First-principles data

Q: What does optB88-vdW on rev-vdW-DF2 geometries give for an ordered monolayer of the carboxylic acid C9H18O2 (R-COOH → RCOO* + ½ H2, R = octyl) on bare Al(111) substrate (surface density 3.63 molecules per nm², 1 in each cell) (remark: not checked against measurements; a thicker slab binds a little more weakly)?
A: The ΔE_rxn per molecule (vs uncoated surface + gas, negative if favourable) is -2.77 eV.